Simulation summary

gas-phase dissociative electron attachment e⁻ + 4-MeOC6H4NH2 → C6H6NO⁻ (SMILES Nc1ccc([O])cc1) + CH3, parent molecule: 4-methoxyaniline by B2GP-PLYP-D3(BJ)//ωB97X-D3(BJ) (remark: not checked against measurements) → thermochemical threshold energy at 0 K 0.65 eV
4H-SiC(11-20) with all other sites capped by H, reaction SiHCl3(g) → SiCl3* + H* (dissociative adsorption; SiCl3 goes to the Si atom and H to the C atom) at two bonded surface atoms (bare Si and bare C), 1.07 nm² cell by r²SCAN+rVV10 → zero-point correction to the adsorption energy before reaction 0.01 eV, zero-point correction to the reaction energy (from the separated reactants to the product) 0.11 eV
otherwise H-passivated (110) surface of Si, band of the bend of SiH bonded to three Si (2 modes per cell) at the reacting site after the step NH3(g) → NH2* + H* (at two bonded surface atoms (bare Si and bare Si)), 1.3 nm² cell by rev-vdW-DF2 (remark: not checked against measurements; the product may have lower forms) → infrared intensity (per cell, field normal to the surface) 1.6 km/mol
beta-N₄Si₃, Ti interstitial, charge 0, spin 1, about Ci symmetry, nucleus: Ti with 6 N at 2.44 to 2.46 Å and 6 Si at 2.71 to 2.81 Å, part of the defect and with the most spin by PBEsol on HSE06 geometries (remark: this charge is never the stable one) → net spin on the atom (in its Voronoi cell) 1.505 electrons
dimerized Si₀.₅Ge₀.₅(100)-2×1 with one H adsorbed at each end of every dimer, reaction Si-H* + AlMe2(OiPr) → Si-AlMe(OiPr)* + CH4 (ligand exchange on a hydrogen-ended surface), 1.22 nm² cell by transition-state theory on rev-vdW-DF2//r²SCAN+rVV10 (remark: not checked against measurements; one random arrangement of the alloy) → log10 of the rate constant of crossing the barrier in s⁻¹ (from the adsorbed state, 100 °C) -1.9, log10 of the rate constant of crossing the barrier in s⁻¹ (from the adsorbed state, 200 °C) 1.1, log10 of the rate constant of crossing the barrier in s⁻¹ (from the adsorbed state, 300 °C) 3.1, log10 of the rate constant of crossing the barrier in s⁻¹ (from the adsorbed state, 400 °C) 4.6
nitrogen substituting for oxygen in amorphous indium zinc oxide with In:Zn = 1:5, charge +1, as N bonded to an O, with O bonded to Zn at 1.94 Å, In at 2.20 Å, In at 2.56 Å, and N bonded to Zn at 1.95 Å, In at 2.11 Å, In at 2.29 Å by r²SCAN (remark: a learned potential made the glass) → O-N bond length 1.523 Å, highest harmonic wavenumber of the defect's atoms, with the host held 785 cm-1, Bader charge of that O -0.90 e, Bader charge of that N -0.85 e
the gas-phase dissociative electron attachment e⁻ + COCl2 → ClCO⁻ (as loosely held pieces) + Cl by B2GP-PLYP-D3(BJ)//ωB97X-D3(BJ) (remark: not checked against measurements) → thermochemical threshold energy at 0 K -0.17 eV
hydroxylated (001) face of anatase-phase TiO₂ bearing 4.7 terminal OH groups per square nanometer, surface Ti atom (bonded to 4 O, and to O of the adsorbate; 1.5 Å below the adsorbate-free surface's top heavy atom) beside the adsorbed product of the step OH* + CF3COOH → O2CCF3* + H2O, coverage 0.78 per nm² by HSE06 ΔSCF on r²SCAN+rVV10 geometries (remark: its lab check passed, but had no case like this; the real surface's full reconstruction is left out; the product may have lower forms; less sure for a transition metal in a compound) → core-level Ti 2p3/2 binding-energy shift (relative to the substrate's own line) -0.11 eV
amorphous HfO₂/amorphous InGa₃Zn₂O₈ heterostructure, Hf atom (bonded to 7 O at 2.03 to 2.28 Å; 0.2 Å into the amorphous HfO2 from the interface) in a stack by PBEsol ΔSCF on HSE06 geometries (remark: atoms' shifts narrowly missed their lab check; one small model of the interface; the frozen core made Hf's shifts 21% too large in test molecules) → core-level Hf 4f binding-energy shift (relative to the mean line inside the amorphous HfO2) -0.47 eV, initial-state part of the Hf 4f shift (relative to the mean line inside the amorphous HfO2) -0.49 eV, final-state (screening) part of the Hf 4f shift (relative to the mean line inside the amorphous HfO2) 0.02 eV
CH₃CH(ads) → CH₂CH(ads) + H(ads) on Si-terminated NiSi₂(111) by r²SCAN+rVV10//rev-vdW-DF2 (remark: the same calculation in rev-vdW-DF2 missed its lab check) → activation barrier from the adsorbed reactant 0.59 eV
NiO₂ (R-3m, rhombohedral) by optB88-vdW//rev-vdW-DF2 (remark: not checked against measurements) → formation energy -0.87 eV per atom
amorphous SiO2 with one OH group to six Si (modelled as Si36O75H6), one H2O molecule, at one cell's bottleneck, in a ring of 7 Si and 7 O atoms, centred 2.04 Å from the nearest atom of the undisturbed glass, closest contact H to O 1.97 Å by rev-vdW-DF2 on r²SCAN+rVV10 geometries (remark: not checked against measurements; the glass is a bond-switching model) → barrier to permeation (highest point of the easiest path through the glass, relative to the free gas) 0.19 eV, barrier to diffusion (highest point of the easiest path through the glass, relative to the lowest site) 0.84 eV
the reaction hfac* → CF3C(O)CC(CF3)O* + H* on Ru(0001), hfac: hexafluoroacetylacetonate by harmonic transition-state theory on RPBE//rev-vdW-DF2 → log10 of the forward rate constant in s⁻¹ (200 °C) 7.2, log10 of the forward rate constant in s⁻¹ (300 °C) 8.4, log10 of the forward rate constant in s⁻¹ (400 °C) 9.2, log10 of the backward rate constant in s⁻¹ (300 °C, per site at unit coverages) 5.4
CH₃ adsorbed on the Rh(111) surface with 1.9 preadsorbed acetylacetonate ligands per nm², 1.57 nm² cell, acac: acetylacetonate by rev-vdW-DF2 (remark: this method missed its lab check on clean surfaces) → adsorption energy (negative if bound) -2.11 eV
surface step SiCl(ads) → Cl(ads) + Si(ads) on Mo₃Si(110) with Si termination by RPBE//rev-vdW-DF2 → activation barrier from the adsorbed reactant 0.39 eV
substitutional C on the Si site with added H near the SiO₂/4H-SiC{0001} interface, 0.8 Å into the 4H-SiC from interface 1, the Si face, (0001), of 4H-SiC against SiO2 by r²SCAN (remark: one site in one model; a metastable level in HSE06; the passivant doesn't stay bonded at the defect; includes a wider rearrangement of the stack; its depth differs with its charge; the same calculation in HSE06 missed its lab check) → transition level above valence band of 4H-SiC (+3/+2) 0.45 eV
a free-standing (100) film of 6 cation layers cut from polar orthorhombic (Pca21) ZrO2, polar axis c, with 2 HF taken up on each face per 26 Å² cell by r²SCAN+rVV10 (remark: not checked against measurements) → surface energy (mean of both faces, relative to the crystal and free HF at 0 K) -0.82 J/m², energy relative to the bulk monoclinic (P21/c) phase and free HF at 0 K -185.0 meV per cation, energy of the crystal that it was cut from relative to the bulk monoclinic (P21/c) phase 34.8 meV per cation, energy change from the bare film (per HF taken up, negative if favorable) -2.078 eV
SiHCl(a) → SiH(a) + Cl(a) on the Cu(111) facet by harmonic transition-state theory on RPBE//rev-vdW-DF2 → log10 of the forward rate constant in s⁻¹ (200 °C) 6.8, log10 of the forward rate constant in s⁻¹ (300 °C) 7.8, log10 of the forward rate constant in s⁻¹ (400 °C) 8.5, log10 of the backward rate constant in s⁻¹ (300 °C, per site at unit coverages) 9.9
second intermediate in the aqueous cleavage of the Hf-O bond of Hf(OH)3-OTi(OH)3 (a cluster model of doped or mixed HfO2) by HCl, 3 further explicit waters, etchant at 1 mol/L, its parts already together, a path on which the metal first binds the new group; at this point: with the bond whole and a new group other than water on the metal by B3LYP-D4/C-PCM → Hf-O distance (bond to the leaving group) 2.213 Å, Hf-Cl distance (new bond) 2.494 Å, angle between the new bond and the bond to the leaving group 92 degrees
amorphous Ga2O3, Ga atom (bonded to 5 O; 3.73 Å from the defect) at an O vacancy holding one H (charge -1; as H on metal; the missing O was bonded to 3 Ga; nearest metals Ga at 1.6 Å, Ga at 1.6 Å, Ga at 2.1 Å, Ga at 3.3 Å and Ga at 3.4 Å) by HSE06 on r²SCAN geometries (remark: such values missed their lab check; a learned potential made the glass; metals trap two of the electrons, and in HSE06 such forms are almost never as stable as charge +1; the sign means little, as η is near 1) → quadrupole coupling C_Q of ⁷¹Ga -30.7 MHz
c-In₂O₃, substitutional C on the O site, in its lowest form at each charge by DD-r²SCAN (remark: not checked against measurements) → relaxation volume (charge +2, Fermi level at the valence band top) 12.6 Å³, relaxation volume (charge +2, Fermi level at the conduction band bottom) 23.9 Å³, slope of the formation energy with tensile biaxial strain in the (001) plane (charge +2, Fermi level at the valence band top, minimum over orientations) -237 meV/%, slope of the formation energy with tensile biaxial strain in the (001) plane (charge +2, Fermi level at the valence band top, maximum over orientations) -62 meV/%, slope of the formation energy with tensile strain under uniaxial stress along [110] (charge +2, Fermi level at the valence band top, minimum over orientations) -97 meV/%, slope of the formation energy with tensile strain under uniaxial stress along [110] (charge +2, Fermi level at the valence band top, maximum over orientations) 32 meV/%
amorphous InGaZnO₄ quenched at 3 K/ps, O atom (bonded to 1 In and 2 Ga; 3.66 Å from the defect) at interstitial H (charge -1; as H on metal; nearest metals Zn at 1.8 Å, Zn at 2.0 Å, Ga at 2.0 Å, Ga at 2.8 Å and Zn at 3.1 Å) by HSE06 on r²SCAN geometries (remark: such values missed their lab check; a learned potential made the glass; usually not the lowest form at this charge) → quadrupole coupling C_Q of ¹⁷O 5.81 MHz
aqueous cleavage of the Si-H bond of Si(OSiH3)3-H (a cluster model of silicon's native oxide) by water (helped by HF), 3 further explicit waters, etchant at 1 mol/L, associative path by B3LYP-D4/C-PCM (remark: this method missed its lab check) → Gibbs energy rise at 25 °C (between the two points that set ωB97M-V's barrier) 130.7 kJ/mol
SiClN(CH₃)₂* → N(CH₃)₂* + SiCl* on Si-terminated CoSi₂(111) by optB88-vdW//rev-vdW-DF2 (remark: not checked against measurements) → reaction energy (each species adsorbed separately) 0.24 eV
gas-phase dissociative ionization e⁻ + Ta(NEt)H3 → Ta(NEt)H2⁺ + H + 2 e⁻ by r²SCAN-D4//ωB97X-D3(BJ) (remark: not checked against measurements) → thermochemical threshold energy at 0 K 10.39 eV
interstitial H in amorphous In-Zn oxide (In:Zn = 1:1), 162-atom sample no. 4, Fermi level at the conduction band minimum, against ½H2 by HISS (remark: a learned potential made the glass; not checked against measurements) → formation energy at the most stable site (charge -1, counting only the hydride at -1) 0.39 eV
corundum (Al₂O₃), substitutional Cu on the Al site, charge -1, spin 1/2, about C1 symmetry, nucleus: O with 3 Al at 1.83 to 1.94 Å and 1 Cu at 1.92 Å, 1.92 Å from the atom with the most spin, mean of 2 alike by HSE → net p spin on the atom (in its PAW sphere) 0.057 electrons
clean Co(0001) surface, reaction Hf(NMe2)4 → C8H23HfN4* + H* (by C-H scission; Hf(NMe2)4 = tetrakis(dimethylamido)hafnium) at a full inhibitor layer of bis(dimethylamino)dimethylsilane (bound by SiMe2(NMe2)2 → SiC6H17N2* + ½ H2; 0.7 per nm²), 1.47 nm² cell by r²SCAN+rVV10 (remark: not checked against measurements) → transition-state energy (relative to the separated reactants) -0.35 eV, activation barrier (from the adsorbed state) 1.53 eV, reaction energy (from the separated reactants to the adsorbed products) -1.83 eV
low quartz (O₂Si), substitutional C on the O site neighboring a Cu interstitial, charge 0, C1 symmetry, atom: the defect's C, with 2 Si and 1 Cu as neighbours by PBEsol at r²SCAN's lattice → single-atom (Einstein) wavenumber (stiffest axis, with all other atoms held) 1038 cm-1
gaseous IrO3, name: iridium trioxide by ωB97M-V//ωB97X-D3(BJ) → O 2p share of the orbital emptied by vertical ionization 60 %, Ir 5d share of the orbital emptied by vertical ionization 39 %, root-mean-square radius of the orbital emptied by vertical ionization 1.4 Å
bare MgO (100) substrate, surface Mg atom (bonded to 5 O, and to Cl of the adsorbate; 0.3 Å above the adsorbate-free surface's top heavy atom) beside reacted SiMe3Cl (split into C3H9Si (on O) and Cl (on Mg)), coverage 0.71 per nm² by r²SCAN ΔSCF on r²SCAN+rVV10 geometries (remark: its lab check passed, but had no case like this; other products may be lower) → core-level Mg 2p3/2 binding-energy shift (relative to the substrate's own line) 0.26 eV, initial-state part of the Mg 2p3/2 shift (relative to the substrate's own line) 0.07 eV, final-state (screening) part of the Mg 2p3/2 shift (relative to the substrate's own line) 0.19 eV
bare RuAl (110) substrate, Sn atom (in Cl2Sn; bonded to 2 Cl, and to Ru of the surface) of reacted SnCl4 (split into Cl2Sn (on Ru) and 2 × Cl (on Al and Ru)), coverage 1.00 per nm² by RPBE ΔSCF on r²SCAN+rVV10 geometries (remark: its lab check passed, but had no case like this; its calibration, in a metal, may not carry over; other products may be lower) → core-level Sn 3d5/2 binding energy (from the Fermi level, calibrated to one measured line) 485.54 eV